formula & space group & case & method & remark & result \\
\hline
LaYAl2O6 & R32 & -1% (0001) biaxial strain & PET-MAD-S 1.6 (machine-learned potential) & - & energy difference ΔE with respect to the unstrained lattice 3.136 meV per atom; half-trace of the in-plane stress tensor (compression negative) -4.824 GPa \\
SrZn2N2 & P2/m & +1.6% uniaxial strain along [100], other dimensions held & PET-MAD-S 1.6 (machine-learned potential) & - & energy difference ΔE with respect to the unstrained lattice 1.510 meV per atom; uniaxial stress (tension positive) 2.011 GPa \\
Fe2Co3Pt3 & P4mm & +1% uniaxial strain along [100] & EAM (force field) & - & energy difference ΔE with respect to the unstrained lattice 0.395 meV per atom; uniaxial stress (tension positive) 1.025 GPa \\
W3Mo2 & Fmmm & ε_biax = -3.6% in the (100) plane, all other strains zero & PET-OMAD-S (machine-learned potential) & - & energy difference ΔE with respect to the unstrained lattice 87.62 meV per atom; half-trace of the in-plane stress tensor (compression negative) -27.35 GPa \\
W2MoSi6 & C2/m & +0.75% uniaxial strain along [100] & PET-OMat-S (machine-learned potential) & - & energy difference ΔE with respect to the unstrained lattice 0.986 meV per atom; uniaxial stress (tension positive) 3.074 GPa \\
K2BaSnO4 & C2/m & +3.6% (100) biaxial strain & SevenNet-l3i5+D3(BJ) (machine-learned potential) & - & energy difference ΔE with respect to the unstrained lattice 19.83 meV per atom; half-trace of the in-plane stress tensor (compression negative) 4.831 GPa \\
cubic CdTe & - & -0.75% (001) biaxial strain & LDA & - & energy difference ΔE with respect to the unstrained lattice 0.527 meV per atom; half-trace of the in-plane stress tensor (compression negative) -0.337 GPa \\
RuCuAl4 & P4/nmm & +1% (001) biaxial strain & PET-OMat-S (machine-learned potential) & - & energy difference ΔE with respect to the unstrained lattice 1.259 meV per atom; half-trace of the in-plane stress tensor (compression negative) 1.239 GPa \\
PbCdSeTe & R3m & -0.5% (0001) biaxial strain & RPBE & - & energy difference ΔE with respect to the unstrained lattice 0.286 meV per atom; half-trace of the in-plane stress tensor (compression negative) -0.297 GPa \\
ScHf2Nb & Pmm2 & -2% (001) biaxial strain & SevenNet-0 (machine-learned potential) & doubtful: it relaxed to a cell whose proportions differ from the given one's by over 8% & energy difference ΔE with respect to the unstrained lattice 3.259 meV per atom; half-trace of the in-plane stress tensor (compression negative) -1.097 GPa \\
SiC7 & P-43m & +2% (001) biaxial strain & Tersoff (force field) & - & energy difference ΔE with respect to the unstrained lattice 13.17 meV per atom; half-trace of the in-plane stress tensor (compression negative) 15.21 GPa \\
ZrSe2 & P-3m1 & -4.5% uniaxial deformation along [11-20], cell otherwise fixed & PBE+D3(BJ) & - & energy difference ΔE with respect to the unstrained lattice 18.10 meV per atom; uniaxial stress (tension positive) -5.295 GPa \\
beta-BaCu2S2 & - & -2% [100] uniaxial strain & RPBE & - & energy difference ΔE with respect to the unstrained lattice 2.740 meV per atom; uniaxial stress (tension positive) -2.080 GPa \\
antifluorite Li2Se & Fm-3m & +1.5% biaxial strain in the (110) plane & SevenNet-l3i5 (machine-learned potential) & - & energy difference ΔE with respect to the unstrained lattice 1.851 meV per atom; half-trace of the in-plane stress tensor (compression negative) 1.043 GPa \\
CoNiSi2 & Pmc2_1 & ε_biax = +3% in the (010) plane, all other strains zero & GFN1-xTB (tight binding) & - & energy difference ΔE with respect to the unstrained lattice 21.82 meV per atom; half-trace of the in-plane stress tensor (compression negative) 7.973 GPa \\
TiO2(B) & C2/m & -1.2% biaxial strain in the (010) plane & PBEsol & - & energy difference ΔE with respect to the unstrained lattice 3.938 meV per atom; half-trace of the in-plane stress tensor (compression negative) -4.211 GPa \\
ZnTe & F-43m & +1.5% biaxial strain in the (110) plane & PET-OMat-S (machine-learned potential) & - & energy difference ΔE with respect to the unstrained lattice 3.254 meV per atom; half-trace of the in-plane stress tensor (compression negative) 1.158 GPa \\
Co6GeSi5 & Pmm2 & -0.75% uniaxial strain along [001] & CHGNet 0.3.0 (machine-learned potential) & doubtful: it relaxed to a cell whose proportions differ from the given one's by over 8% & energy difference ΔE with respect to the unstrained lattice 0.098 meV per atom; uniaxial stress (tension positive) -0.317 GPa \\
Ru4GeSi3 & R3 & +3% (11-20) biaxial strain & PET-OMat-S (machine-learned potential) & - & energy difference ΔE with respect to the unstrained lattice 24.55 meV per atom; half-trace of the in-plane stress tensor (compression negative) 9.273 GPa \\
C15 HfMo2 & - & +1% [110] uniaxial strain & SevenNet-0 (machine-learned potential) & - & energy difference ΔE with respect to the unstrained lattice 0.623 meV per atom; uniaxial stress (tension positive) 1.088 GPa \\
In2Ga3P5 & R3m & -2.25% (0001) biaxial strain & PET-OMat-S (machine-learned potential) & - & energy difference ΔE with respect to the unstrained lattice 11.09 meV per atom; half-trace of the in-plane stress tensor (compression negative) -3.568 GPa \\
MnO2 & P4_2nm & -1% (001) biaxial strain & PET-OMat-S+D3(BJ) (machine-learned potential) & - & energy difference ΔE with respect to the unstrained lattice 2.156 meV per atom; half-trace of the in-plane stress tensor (compression negative) -3.661 GPa \\
Ta3Mn3Sb2 & Pmm2 & +2.4% (010) biaxial strain & PET-OMat-S (machine-learned potential) & - & energy difference ΔE with respect to the unstrained lattice 15.42 meV per atom; half-trace of the in-plane stress tensor (compression negative) 6.067 GPa \\
ScInN2 & P3m1 & +1.2% (0001) biaxial strain & MACE-MPA-0 (machine-learned potential) & - & energy difference ΔE with respect to the unstrained lattice 2.731 meV per atom; half-trace of the in-plane stress tensor (compression negative) 2.328 GPa \\